Calculated properties

According to PET-OMat-S+D3(BJ) (machine-learned potential), RbCuTiN₂ (P4̄m2, No. 115) has a formation energy from the elements of -0.58 eV per atom.